Relaxed structures from a DFT study of interstitial H near the interface of orthorhombic Hf0.5Zr0.5O2(100) on amorphous Al2O3

They can include metastable forms and reference structures, such as a clean host or a free molecule. Learned potentials proposed many of the starting structures, and made any amorphous part.

A periodic cell (Al54HHf25O181Zr25, charge -1), relaxed in r2SCAN:
286
Lattice="11.3069 0 0 0.0483 11.343 0 0 0 24.4208" pbc="T T T"
O 6.165 1.606 0.083
O 7.095 3.972 0.053
O 8.616 6.103 0.136
O 3.595 8.184 0.105
O 7.53 8.662 0.078
O 4.474 10.754 0.081
O 1.384 3.395 0.157
O 4.668 4.477 0.196
O 10.07 10.062 0.394
O 8.919 2.159 0.457
O 11.117 6.435 0.484
O 1.808 10.985 0.509
Zr 6.384 11.127 0.97
Zr 1.895 1.634 1.144
Zr 8.862 4.247 1.141
Zr 4.135 6.399 1.051
Zr 11.072 8.287 1.235
Hf 5.517 3.06 1.448
Hf 1.075 5.053 1.406
Hf 7.535 7.205 1.485
Hf 3.256 9.735 1.477
Hf 9.834 0.586 1.575
O 3.777 1.807 1.791
O 10.656 4.021 2.046
O 8.119 10.932 1.957
O 1.525 8.626 2.056
O 5.936 6.099 2.179
O 9.4 7.931 2.397
O 0.397 1.117 2.491
O 7.297 3.43 2.548
O 2.787 5.636 2.516
O 5.061 10.26 2.483
O 6.058 1.244 2.703
O 3.889 8.001 2.705
O 1.632 3.391 2.781
O 8.379 5.667 2.774
O 10.459 10.316 2.93
O 0.35 6.408 3.036
O 7.006 8.512 3.053
O 2.624 10.941 3.126
O 9.381 1.812 3.182
O 4.867 3.923 3.217
Zr 4.35 0.631 3.722
Zr 2.095 7.428 3.746
Zr 11.15 2.88 3.776
Zr 6.6 5.119 3.843
Zr 8.66 9.609 3.79
Hf 7.562 1.895 4.069
Hf 3.079 4.088 4.133
Hf 9.898 6.356 4.057
Hf 0.76 10.863 4.096
Hf 5.302 8.598 4.217
O 3.172 2.017 4.622
O 9.997 4.331 4.645
O 5.382 6.575 4.632
O 0.843 8.837 4.596
O 7.774 11.25 4.61
O 0.144 1.265 5.125
O 2.409 5.814 5.123
O 9.31 8.051 5.06
O 6.944 3.557 5.196
O 4.729 10.383 5.17
O 3.306 8.168 5.264
O 5.796 1.332 5.369
O 1.309 3.535 5.411
O 8.085 5.856 5.36
O 10.361 10.371 5.499
O 7.056 9.043 5.566
O 8.864 2.06 5.834
O 4.351 4.304 5.844
O 11.152 6.527 5.804
O 2.103 11.056 5.831
H 5.207 8.194 6.242
Zr 1.967 1.756 6.393
Zr 8.766 4.11 6.416
Zr 4.242 6.483 6.393
Zr 11.026 8.616 6.392
Zr 6.553 10.962 6.372
Hf 9.99 0.635 6.728
Hf 5.495 2.914 6.744
Hf 1.01 5.141 6.718
Hf 7.766 7.445 6.692
Hf 3.314 9.671 6.737
O 6.118 6.216 7.239
O 3.799 1.722 7.295
O 10.602 3.988 7.303
O 1.535 8.597 7.306
O 8.328 10.89 7.349
O 0.468 1.113 7.743
O 2.761 5.684 7.729
O 9.508 7.963 7.75
O 7.281 3.425 7.772
O 5.099 10.217 7.812
O 6.162 1.179 8.039
O 8.48 5.682 7.987
O 1.634 3.396 8.058
O 3.851 7.989 8.062
O 10.65 10.208 8.066
O 0.377 6.297 8.448
O 7.142 8.537 8.398
O 9.42 1.793 8.502
O 4.915 3.972 8.511
O 2.709 10.818 8.491
Zr 4.405 0.598 9.036
Zr 6.635 5.176 9.007
Zr 2.102 7.391 9.029
Zr 11.127 2.881 9.052
Zr 8.851 9.731 9.079
Hf 9.892 6.403 9.347
Hf 0.844 10.83 9.287
Hf 7.617 1.876 9.411
Hf 3.108 4.029 9.357
Hf 5.385 8.602 9.402
O 5.374 6.557 9.822
O 3.205 1.983 9.939
O 0.939 8.832 9.931
O 10.079 4.385 10.006
O 7.725 11.196 9.981
O 0.204 1.195 10.314
O 2.441 5.736 10.265
O 7.021 3.598 10.368
O 9.313 8.125 10.414
O 8.068 5.905 10.55
O 4.749 10.344 10.526
O 10.304 10.452 10.647
O 5.746 1.363 10.717
O 1.314 3.489 10.729
O 3.526 8.074 10.694
O 6.808 8.908 10.985
O 8.899 2.038 11.18
O 4.37 4.249 11.233
O 11.138 6.626 11.187
O 2.122 10.923 11.201
Zr 1.895 1.567 11.532
Zr 4.112 6.29 11.649
Zr 8.636 4.18 11.659
Zr 11.07 8.777 11.655
Zr 6.532 10.882 11.699
Hf 0.814 5.069 11.893
Hf 7.893 7.437 11.962
Hf 3.405 9.558 12.121
Hf 10.024 0.629 12.166
Hf 5.349 2.754 12.206
O 5.92 6.864 12.342
O 10.465 4.136 12.669
O 8.454 10.696 12.71
O 3.439 1.984 12.769
O 2.359 5.943 12.751
O 1.516 8.553 12.805
O 0.401 1.65 12.943
O 7.102 3.412 12.981
O 8.333 5.731 13.11
O 9.688 8.099 13.137
O 11.121 10.373 13.13
O 6.121 0.933 13.214
O 5.219 9.805 13.202
O 3.827 7.72 13.459
O 7.399 8.281 13.832
O 9.434 1.983 13.92
O 1.379 3.884 13.919
Al 5.642 7.823 13.897
O 2.879 10.464 13.911
Al 10.976 2.987 13.953
O 4.419 3.825 14.136
Al 2.116 7.181 14.06
Al 8.69 9.527 14.079
Al 2.905 2.914 14.189
Al 1.209 9.933 14.2
Al 7.923 2.737 14.366
O 0.317 6.383 14.48
Al 10.184 7.367 14.747
Al 6.407 0.339 14.84
Al 7.692 5.749 14.755
O 5.942 6.099 14.795
Al 4.225 9.96 15.011
Al 4.483 5.195 15.201
O 1.585 8.442 15.302
O 7.791 10.564 15.266
O 8.105 4.149 15.425
Al 0.973 4.971 15.408
O 2.764 5.837 15.368
O 10.042 9.064 15.411
O 7 1.822 15.498
O 5.286 8.539 15.502
O 2.359 2.118 15.56
O 10.815 3.873 15.599
O 0.779 10.993 15.642
O 8.923 6.618 15.743
O 5.072 11.336 15.81
Al 1.655 0.921 16.511
O 3.249 9.943 16.532
Al 11.025 9.974 16.593
Al 9.38 3.985 16.668
O 4.449 4.898 16.953
Al 6.121 8.155 17.011
Al 2.219 8.652 16.96
Al 8.218 10.307 16.961
Al 7.328 1.99 17.192
O 1.171 5.235 17.228
O 9.079 2.325 17.286
O 7.859 8.636 17.338
O 6.65 6.463 17.431
O 9.82 10.905 17.447
Al 2.927 5.671 17.475
Al 4.343 11.015 17.496
O 7.298 0.296 17.749
Al 8.56 6.889 17.678
O 0.464 1.4 17.752
O 3.1 7.391 17.775
O 0.728 9.186 17.822
O 2.785 0.644 17.855
O 6.444 3.225 17.894
Al 5.94 4.862 17.911
O 5.348 9.432 17.935
O 8.994 5.083 17.992
Al 10.108 1.198 18.221
O 10.336 7.162 18.252
Al 0.217 5.859 18.597
O 5.057 0.32 19.002
Al 1.638 1.095 19.173
O 3.109 5.353 19.299
Al 0.043 8.348 19.308
Al 6.886 0.113 19.462
O 1.216 7.008 19.487
Al 4.995 9.228 19.62
O 1.668 2.852 19.741
O 5.854 4.945 19.675
O 7.984 6.817 19.71
O 10.186 2.12 19.774
O 10.852 4.74 19.779
Al 3.057 7.248 19.767
O 3.215 9.211 19.836
O 4.992 7.486 19.863
O 8.765 0.177 20.01
Al 9.039 5.139 19.956
O 0.517 11.197 19.977
O 9.824 8.913 20.13
Al 3.044 3.889 20.244
O 4.44 2.843 20.332
O 8.113 3.704 20.306
Al 6.31 6.467 20.337
Al 4.434 1.087 20.45
O 6.799 1.636 20.356
Al 0.076 3.203 20.417
O 6.407 10.03 20.356
O 2.753 0.552 20.505
Al 6.268 3.384 20.482
Al 8.587 1.978 20.632
Al 2.047 10.249 20.747
Al 10.237 10.601 20.667
O 0.817 8.946 20.972
Al 8.906 7.706 21.146
O 9.31 5.991 21.56
O 3.034 7.176 21.796
O 2.502 4.298 21.932
O 4.989 0.3 21.965
O 7.731 8.717 22.02
O 0.21 2.743 22.12
O 6.421 6.253 22.069
Al 6.315 10.306 22.113
O 6.237 3.514 22.288
O 8.732 2.054 22.391
O 0.46 6.351 22.422
Al 0.266 8.112 22.41
O 2.772 10.1 22.411
O 10.284 10.576 22.419
O 5.286 8.895 22.54
Al 2.12 5.907 22.64
Al 3.584 8.559 22.804
Al 1.786 2.978 22.914
O 9.857 7.99 22.88
Al 3.63 0.138 23.112
Al 6.584 7.782 23.099
Al 10.05 5.987 23.285
O 2.725 1.599 23.378
Al 10.171 2.446 23.421
Al 7.309 2.485 23.425
Al 6.038 4.976 23.4
Al 8.832 9.585 23.414
O 7.424 10.876 23.389
O 10.027 4.206 23.759
O 0.801 8.929 23.834
Al 0.237 10.672 23.84
O 11.117 1.089 24.253
O 5.893 6.691 24.313
O 2.405 5.839 24.367

A periodic cell (Al54HHf25O181Zr25, charge +1), relaxed in HSE06:
286
Lattice="11.3069 0 0 0.0483 11.343 0 0 0 24.4208" pbc="T T T"
O 7.105 3.96 0.042
O 6.206 1.598 0.094
O 3.61 8.178 0.114
O 7.52 8.692 0.112
O 4.476 10.785 0.094
O 1.371 3.399 0.159
O 4.7 4.497 0.235
O 8.618 6.116 0.165
O 10.069 10.079 0.392
O 8.996 2.196 0.508
O 11.13 6.461 0.519
O 1.8 10.992 0.519
Zr 6.413 11.102 0.921
Zr 4.141 6.388 1.049
Zr 1.899 1.645 1.119
Zr 8.86 4.258 1.132
Zr 11.096 8.315 1.218
Hf 1.08 5.072 1.405
Hf 3.235 9.733 1.449
Hf 9.864 0.619 1.542
Hf 5.543 3.046 1.459
Hf 7.546 7.221 1.498
O 3.772 1.826 1.808
O 8.145 10.967 1.968
O 10.642 4.071 2.071
O 1.526 8.615 2.076
O 5.919 6.195 2.238
O 9.442 7.936 2.421
O 0.402 1.156 2.482
O 2.794 5.654 2.523
O 5.072 10.231 2.465
O 7.301 3.428 2.563
O 6.051 1.233 2.713
O 3.848 8.014 2.737
O 1.629 3.408 2.767
O 8.36 5.683 2.791
O 10.544 10.302 2.88
O 0.379 6.422 3.1
O 7.087 8.561 3.101
O 2.633 10.956 3.109
O 9.385 1.784 3.212
O 4.88 3.956 3.216
Zr 4.323 0.651 3.676
Zr 11.132 2.918 3.735
Zr 8.779 9.666 3.696
Zr 2.106 7.436 3.782
Zr 6.589 5.149 3.85
Hf 7.56 1.852 4.069
Hf 3.074 4.091 4.104
Hf 9.877 6.388 4.064
Hf 5.312 8.673 4.086
Hf 0.797 10.893 4.096
O 3.158 2.023 4.64
O 7.723 11.137 4.643
O 9.999 4.351 4.655
O 5.46 6.636 4.71
O 0.958 8.874 4.661
O 0.138 1.306 5.113
O 2.431 5.834 5.13
O 9.219 8.119 5.089
O 4.676 10.425 5.121
O 6.955 3.556 5.191
O 5.778 1.321 5.414
O 1.273 3.589 5.362
O 8.105 5.846 5.376
O 3.561 8.134 5.386
O 10.383 10.385 5.454
O 8.836 2.044 5.835
O 4.363 4.303 5.837
O 11.133 6.586 5.808
O 6.626 8.877 5.801
O 2.083 11.117 5.84
Zr 1.791 1.833 6.345
H 4.129 1.088 6.445
Zr 8.788 4.11 6.401
Zr 4.238 6.374 6.404
Zr 11.001 8.644 6.407
Zr 6.517 10.893 6.392
Hf 9.935 0.611 6.739
Hf 5.599 2.958 6.74
Hf 0.977 5.176 6.72
Hf 7.769 7.427 6.711
Hf 3.238 9.698 6.748
O 3.79 1.621 7.181
O 10.612 3.993 7.299
O 6.088 6.252 7.26
O 1.527 8.601 7.315
O 8.297 10.841 7.34
O 0.42 1.116 7.716
O 2.747 5.67 7.719
O 7.31 3.442 7.771
O 9.527 7.961 7.764
O 5.045 10.229 7.791
O 1.658 3.357 8.003
O 8.466 5.688 7.984
O 3.905 7.964 8.005
O 6.111 1.199 8.065
O 10.632 10.206 8.051
O 7.171 8.518 8.448
O 9.406 1.784 8.495
O 4.91 3.958 8.469
O 0.397 6.298 8.45
O 2.699 10.81 8.512
Zr 11.12 2.863 9.046
Zr 6.655 5.162 9.025
Zr 2.137 7.389 9.021
Zr 4.426 0.521 9.136
Zr 8.846 9.702 9.109
Hf 0.833 10.798 9.3
Hf 7.616 1.843 9.44
Hf 3.115 4.022 9.364
Hf 9.901 6.389 9.358
Hf 5.402 8.55 9.415
O 5.387 6.521 9.829
O 3.215 1.96 9.866
O 0.953 8.809 9.938
O 10.087 4.361 9.991
O 7.718 11.17 9.988
O 2.46 5.74 10.246
O 0.223 1.19 10.276
O 7.029 3.585 10.353
O 9.318 8.11 10.422
O 8.082 5.88 10.544
O 4.771 10.31 10.515
O 10.32 10.431 10.647
O 1.329 3.483 10.687
O 3.546 8.055 10.669
O 5.741 1.328 10.754
O 6.813 8.893 11.001
O 8.901 2.017 11.173
O 4.367 4.227 11.218
O 11.135 6.608 11.181
O 2.148 10.933 11.19
Zr 1.885 1.561 11.507
Zr 4.107 6.272 11.648
Zr 8.634 4.154 11.662
Zr 11.07 8.754 11.667
Zr 6.535 10.847 11.739
Hf 0.81 5.05 11.887
Hf 7.888 7.411 11.974
Hf 3.393 9.526 12.136
Hf 10.017 0.609 12.193
Hf 5.335 2.737 12.247
O 5.909 6.843 12.336
O 10.46 4.119 12.648
O 3.413 1.984 12.745
O 2.357 5.93 12.731
O 8.449 10.679 12.727
O 1.516 8.537 12.794
O 0.401 1.65 12.905
O 7.117 3.372 12.972
O 8.318 5.701 13.099
O 9.684 8.085 13.136
O 11.135 10.357 13.116
O 6.108 0.907 13.235
O 5.212 9.783 13.172
O 3.821 7.698 13.434
O 7.393 8.254 13.833
O 9.445 1.968 13.91
Al 10.98 2.983 13.944
O 1.369 3.878 13.901
Al 5.632 7.796 13.896
O 2.881 10.434 13.913
O 4.413 3.796 14.128
Al 2.113 7.157 14.059
Al 8.676 9.503 14.102
Al 2.885 2.901 14.181
Al 1.208 9.915 14.212
Al 7.936 2.723 14.374
O 0.319 6.375 14.47
Al 7.688 5.744 14.752
O 5.932 6.077 14.786
Al 10.19 7.36 14.751
Al 6.405 0.333 14.867
Al 4.215 9.943 15.031
Al 4.477 5.169 15.203
O 2.76 5.81 15.349
O 1.592 8.425 15.295
O 7.781 10.549 15.28
O 8.104 4.143 15.415
Al 0.971 4.966 15.406
O 10.043 9.059 15.404
O 7.009 1.815 15.509
O 2.335 2.096 15.538
O 5.276 8.524 15.492
O 10.812 3.873 15.583
O 0.779 10.975 15.646
O 8.927 6.606 15.733
O 5.064 11.319 15.817
Al 1.664 0.903 16.514
O 3.239 9.934 16.543
Al 11.018 9.968 16.599
Al 9.378 3.997 16.658
O 4.445 4.892 16.953
Al 6.125 8.15 17.003
Al 2.209 8.637 16.961
Al 8.212 10.308 16.978
Al 7.335 1.998 17.205
O 1.166 5.234 17.224
O 9.086 2.336 17.271
O 7.86 8.63 17.334
O 6.65 6.462 17.423
Al 2.921 5.658 17.487
O 9.817 10.908 17.452
Al 4.34 11.002 17.505
Al 8.557 6.883 17.68
O 7.31 0.305 17.771
O 0.477 1.389 17.754
O 3.089 7.378 17.776
O 0.714 9.166 17.817
O 2.792 0.642 17.86
O 6.449 3.229 17.911
Al 5.939 4.865 17.912
O 5.349 9.421 17.93
O 8.985 5.082 17.989
Al 10.119 1.212 18.193
O 10.327 7.15 18.268
Al 0.212 5.851 18.601
O 5.057 0.296 19.011
Al 1.641 1.082 19.18
O 3.099 5.342 19.304
Al 0.04 8.335 19.314
Al 6.886 0.105 19.482
O 1.21 6.998 19.494
Al 4.989 9.221 19.612
O 5.851 4.95 19.675
O 7.973 6.81 19.722
O 10.17 2.092 19.769
O 1.658 2.835 19.757
O 10.841 4.723 19.772
Al 3.051 7.242 19.763
O 3.213 9.201 19.841
O 4.982 7.483 19.872
Al 9.032 5.135 19.956
O 0.521 11.185 19.988
O 8.736 0.157 20.072
O 9.829 8.902 20.146
Al 3.034 3.878 20.247
O 4.433 2.836 20.327
O 8.111 3.697 20.321
Al 6.299 6.466 20.347
Al 4.436 1.082 20.447
O 6.785 1.634 20.372
Al 0.059 3.186 20.406
O 6.397 10.015 20.365
O 2.756 0.541 20.516
Al 6.259 3.384 20.459
Al 8.577 1.965 20.646
Al 2.048 10.239 20.749
Al 10.235 10.594 20.668
O 0.82 8.939 20.979
Al 8.897 7.7 21.14
O 9.316 5.998 21.563
O 3.033 7.17 21.81
O 2.491 4.292 21.938
O 4.991 0.305 21.973
O 7.74 8.715 22.044
O 0.185 2.754 22.12
O 6.412 6.267 22.086
Al 6.306 10.301 22.111
O 6.202 3.538 22.277
O 8.711 2.068 22.418
Al 0.262 8.118 22.414
O 2.775 10.094 22.423
O 10.283 10.558 22.422
O 0.46 6.36 22.453
Al 2.118 5.902 22.644
O 5.29 8.897 22.569
Al 3.587 8.551 22.801
Al 1.764 2.976 22.907
O 9.859 7.984 22.912
Al 3.626 0.141 23.103
Al 6.587 7.788 23.115
Al 10.051 6.007 23.286
O 2.71 1.601 23.395
Al 7.249 2.508 23.365
Al 10.165 2.474 23.426
Al 6.047 4.994 23.405
Al 8.84 9.58 23.405
O 7.412 10.869 23.399
O 10.025 4.233 23.778
O 0.802 8.94 23.842
Al 0.231 10.678 23.822
O 11.13 1.093 24.231
O 5.92 6.691 24.342
O 2.423 5.83 24.374

A periodic cell (Al54HHf25O181Zr25, charge +1), relaxed in HSE06:
286
Lattice="11.3069 0 0 0.0483 11.343 0 0 0 24.4208" pbc="T T T"
O 7.104 3.964 0.04
O 6.19 1.609 0.069
O 3.605 8.192 0.142
O 7.529 8.672 0.102
O 4.467 10.783 0.11
O 1.377 3.397 0.162
O 4.694 4.496 0.222
O 8.618 6.102 0.16
O 10.068 10.072 0.386
O 8.982 2.19 0.496
O 11.127 6.447 0.516
O 1.798 10.991 0.562
Zr 6.404 11.119 0.906
Zr 1.903 1.651 1.129
Zr 8.871 4.253 1.135
Zr 4.134 6.383 1.05
Zr 11.088 8.302 1.214
Hf 5.561 3.063 1.447
Hf 1.072 5.063 1.411
Hf 9.84 0.618 1.519
Hf 7.535 7.199 1.485
Hf 3.229 9.742 1.486
O 3.781 1.809 1.824
O 8.132 10.948 1.944
O 10.646 4.048 2.077
O 1.508 8.635 2.088
O 5.914 6.153 2.225
O 9.427 7.924 2.408
O 0.392 1.124 2.469
O 2.792 5.638 2.519
O 5.067 10.253 2.496
O 7.318 3.43 2.557
O 6.097 1.244 2.669
O 1.624 3.382 2.782
O 8.362 5.679 2.792
O 3.835 8.017 2.757
O 10.489 10.28 2.855
O 0.376 6.424 3.088
O 7.056 8.539 3.086
O 9.404 1.766 3.207
O 4.886 3.924 3.219
O 2.641 10.946 3.223
Zr 4.404 0.696 3.672
Zr 8.72 9.636 3.678
Zr 11.138 2.893 3.773
Zr 2.091 7.434 3.795
Zr 6.596 5.137 3.86
Hf 0.681 10.889 4.025
Hf 7.578 1.864 4.073
Hf 3.075 4.083 4.099
Hf 9.876 6.384 4.068
Hf 5.296 8.668 4.107
O 7.727 11.127 4.625
O 3.186 2.007 4.653
O 10.028 4.352 4.663
O 5.46 6.625 4.699
O 0.951 8.877 4.652
O 0.207 1.281 5.114
O 2.429 5.83 5.113
O 9.22 8.123 5.083
H 2.767 11 5.058
O 6.958 3.548 5.184
O 4.655 10.421 5.162
O 5.824 1.312 5.35
O 1.325 3.577 5.405
O 8.116 5.843 5.378
O 3.575 8.114 5.413
O 10.416 10.391 5.451
O 8.878 2.042 5.813
O 4.353 4.293 5.832
O 11.149 6.599 5.8
O 6.631 8.882 5.795
O 2.161 11.051 5.822
Zr 1.962 1.886 6.432
Zr 8.765 4.097 6.412
Zr 4.248 6.332 6.405
Zr 11.026 8.642 6.408
Zr 6.527 10.917 6.388
Hf 9.997 0.626 6.732
Hf 5.512 2.876 6.748
Hf 0.968 5.175 6.724
Hf 7.778 7.433 6.715
Hf 3.358 9.6 6.867
O 6.096 6.268 7.25
O 3.791 1.73 7.311
O 10.602 3.995 7.301
O 1.553 8.607 7.327
O 8.327 10.841 7.312
O 0.503 1.098 7.699
O 2.736 5.683 7.703
O 7.283 3.414 7.751
O 9.546 7.961 7.758
O 5.113 10.186 7.848
O 6.151 1.162 8.031
O 1.636 3.397 8.047
O 8.468 5.681 7.983
O 3.924 7.943 8.037
O 10.657 10.215 8.043
O 9.437 1.776 8.479
O 4.92 3.998 8.477
O 0.394 6.302 8.453
O 7.2 8.506 8.461
O 2.724 10.807 8.494
Zr 6.654 5.161 9.012
Zr 2.126 7.368 9.039
Zr 4.416 0.585 9.068
Zr 11.126 2.876 9.057
Zr 8.867 9.715 9.092
Hf 0.851 10.807 9.306
Hf 7.634 1.848 9.423
Hf 3.133 3.996 9.384
Hf 9.897 6.397 9.363
Hf 5.437 8.567 9.452
O 5.411 6.529 9.84
O 0.96 8.809 9.935
O 3.225 1.967 9.952
O 10.097 4.368 9.996
O 7.734 11.171 9.98
O 2.48 5.726 10.244
O 0.237 1.198 10.27
O 7.066 3.594 10.327
O 9.323 8.123 10.422
O 8.095 5.888 10.549
O 4.764 10.337 10.527
O 10.335 10.441 10.64
O 5.764 1.355 10.723
O 1.328 3.482 10.72
O 3.553 8.055 10.676
O 6.815 8.904 11.015
O 8.915 2.02 11.158
O 4.386 4.23 11.226
O 11.148 6.614 11.175
O 2.129 10.925 11.19
Zr 1.877 1.555 11.535
Zr 8.633 4.157 11.659
Zr 4.12 6.276 11.652
Zr 11.076 8.76 11.664
Zr 6.526 10.866 11.718
Hf 0.809 5.052 11.901
Hf 7.898 7.414 11.978
Hf 3.402 9.535 12.13
Hf 10.006 0.608 12.197
Hf 5.321 2.726 12.25
O 5.917 6.856 12.342
O 10.456 4.126 12.655
O 2.365 5.931 12.732
O 8.447 10.684 12.726
O 3.409 1.979 12.773
O 1.517 8.54 12.794
O 0.385 1.647 12.923
O 7.107 3.374 12.959
O 8.317 5.704 13.101
O 9.689 8.087 13.133
O 11.132 10.358 13.118
O 6.1 0.909 13.224
O 5.219 9.787 13.182
O 3.824 7.705 13.437
O 7.402 8.251 13.843
O 9.428 1.978 13.907
Al 10.968 2.987 13.95
O 1.365 3.88 13.908
Al 5.636 7.81 13.897
O 2.881 10.441 13.909
O 4.411 3.804 14.135
Al 2.116 7.162 14.056
Al 8.677 9.509 14.1
Al 2.885 2.91 14.198
Al 1.209 9.917 14.208
Al 7.92 2.734 14.37
O 0.319 6.377 14.465
Al 10.192 7.364 14.749
Al 7.685 5.755 14.753
O 5.93 6.086 14.788
Al 6.401 0.332 14.857
Al 4.216 9.946 15.026
Al 4.476 5.179 15.204
O 1.589 8.427 15.295
O 7.781 10.555 15.277
O 8.091 4.15 15.416
Al 0.967 4.97 15.408
O 2.758 5.817 15.354
O 10.042 9.062 15.404
O 6.997 1.818 15.501
O 5.278 8.53 15.496
O 2.335 2.112 15.559
O 10.804 3.879 15.585
O 0.781 10.979 15.645
O 8.931 6.607 15.736
O 5.063 11.322 15.815
Al 1.664 0.905 16.518
O 3.239 9.934 16.539
Al 11.018 9.972 16.597
Al 9.369 4.003 16.655
O 4.446 4.899 16.955
Al 6.125 8.154 17.003
Al 2.207 8.64 16.959
Al 8.212 10.312 16.974
Al 7.328 1.998 17.198
O 1.165 5.237 17.226
O 9.08 2.339 17.266
O 7.861 8.635 17.334
O 6.651 6.466 17.423
O 9.816 10.913 17.449
Al 2.92 5.662 17.487
Al 4.339 11.002 17.503
Al 8.557 6.886 17.678
O 7.308 0.307 17.769
O 0.476 1.39 17.756
O 3.084 7.382 17.78
O 0.712 9.168 17.817
O 2.789 0.635 17.864
O 6.445 3.229 17.914
Al 5.941 4.868 17.909
O 5.346 9.421 17.932
O 8.978 5.084 17.99
Al 10.116 1.218 18.184
O 10.326 7.149 18.27
Al 0.213 5.852 18.604
O 5.055 0.296 19.011
Al 1.64 1.08 19.183
O 3.096 5.344 19.307
Al 0.04 8.337 19.314
Al 6.882 0.104 19.479
O 1.208 6.999 19.5
Al 4.983 9.222 19.614
O 5.849 4.953 19.672
O 7.971 6.813 19.722
O 10.167 2.09 19.766
O 1.658 2.835 19.757
O 10.838 4.721 19.77
Al 3.048 7.246 19.765
O 3.209 9.203 19.848
O 4.977 7.484 19.876
Al 9.029 5.134 19.951
O 0.522 11.186 19.993
O 8.73 0.155 20.074
O 9.828 8.903 20.146
Al 3.033 3.879 20.247
O 4.431 2.837 20.327
O 8.108 3.694 20.314
Al 6.297 6.468 20.345
Al 4.436 1.082 20.448
O 6.779 1.633 20.373
Al 0.057 3.183 20.403
Al 6.257 3.385 20.449
O 6.392 10.015 20.365
O 2.756 0.543 20.522
Al 8.572 1.963 20.639
Al 10.232 10.595 20.668
Al 2.046 10.241 20.757
O 0.82 8.939 20.982
Al 8.896 7.698 21.137
O 9.313 5.995 21.56
O 3.031 7.176 21.827
O 2.493 4.29 21.943
O 4.99 0.304 21.978
O 7.738 8.717 22.039
O 0.189 2.75 22.117
O 6.411 6.271 22.084
Al 6.306 10.298 22.109
O 6.204 3.547 22.269
O 8.709 2.068 22.411
Al 0.262 8.114 22.414
O 2.768 10.1 22.436
O 10.281 10.555 22.422
O 0.458 6.355 22.451
Al 2.118 5.901 22.647
O 5.285 8.901 22.58
Al 3.581 8.557 22.824
Al 1.765 2.972 22.909
O 9.859 7.979 22.911
Al 3.629 0.141 23.111
Al 6.585 7.789 23.113
Al 10.051 5.999 23.279
O 2.706 1.595 23.41
Al 7.247 2.517 23.353
Al 10.165 2.468 23.415
Al 6.043 4.996 23.398
Al 8.838 9.571 23.404
O 7.408 10.864 23.403
O 10.029 4.224 23.775
O 0.803 8.937 23.843
Al 0.229 10.672 23.823
O 11.128 1.089 24.224
O 5.911 6.694 24.34
O 2.417 5.834 24.379
